## VTi2Hf2N5 (space group No. 139), biaxially strained by +2% in the (001) plane
MACE-MPA-0 (machine-learned potential) results
strain energy per atom: 12.59 meV atom⁻¹
half-trace of the in-plane stress tensor (compression negative): 9.249 GPa